* Ru2Cu7Al3 [P3m1, no. 156]: PET-MAD-S 1.6 (machine-learned potential) bulk modulus 155 GPa
* Ir2Pt2Ni [C2/m, no. 12]: SOGGA (remark: doubtful: it includes the strain energy of another functional's geometry) formation energy referenced to the R-3m phases of Ir4Ni and Pt4Ni 68.29 meV per atom
* HfMoAs [P-62m, no. 189]: PET-OMat-S (machine-learned potential) cell volume per atom 17.0 Å3/atom
* SrAl2S4 [Cccm], neutral Al vacancy, 28-atom cell: r2SCAN total magnetic moment per cell 1 μB, largest local spin magnetic moment μ_spin 0.259 μB
* In2AlGaSe6 [P1, no. 1]: MGGAC computed electronic band gap 2.18 eV
* Ti2Ag [I4/mmm, no. 139], arsenic dopant on a titanium site, sublattice concentration 1/18: HSE06 substitution energy -0.83 eV
* CrB-type NbB [Cmcm], Pd substituting for Nb, 1 in 14: PBEsol DOS near EF (about ±0.4 eV) 0.313 states/eV per atom
* ZrAu2Ga [Fm-3m, no. 225], (110) surface plane, d_slab = 7.0 Å: r2SCAN average nearest-neighbor distance 2.831 Å, height difference between the highest and lowest nuclei in the film 4.880 Å, separation of the closest pair of atoms 2.768 Å
* Ti2In2N [R-3m, no. 166], (10-11) surface plane, d_slab = 8.1 Å: HSE06 work function 3.46 eV
* B-tantalum(V) oxide, gallium dopant on a tantalum site, 12.5% Ga doping: r2SCAN total magnetic moment per cell 2 μB, largest local spin magnetic moment μ_spin 0.772 μB
* Ca2Y2Au3 [R-3m, no. 166]: r2SCAN length of lattice vector a 5.062 Å, c 24.81 Å, crystal density 7.680 g/cc, average nearest-neighbor distance 2.978 Å, separation of the closest pair of atoms 2.906 Å
* NiAs-type titanium(II) selenide, zinc dopant on a titanium site, sublattice concentration 1/18: r2SCAN+SOC DOS near EF (about ±0.4 eV) 0.721 states/eV per atom
* La2Ni4AgP3 [P-4m2, no. 115]: PBEsol length of lattice vector a 4.056 Å, c 9.463 Å
* Sc4CoNi3 [P4/mmm, no. 123], (110) surface plane, d_slab = 11.0 Å: HSE06 (remark: doubtful) work function 3.76 eV
* MnPtGe [P-6m2], (11-20) surface, 4.2 Å film: MS-B86bl work function 4.43 eV
* ZrMoN2 [R-3, no. 148], neutral vacancy on the zirconium sublattice (site 2 of 2), 48-atom cell, chemical potentials of the pure elements: MACE-MPA-0 (machine-learned potential) formation energy E_f 3.01 eV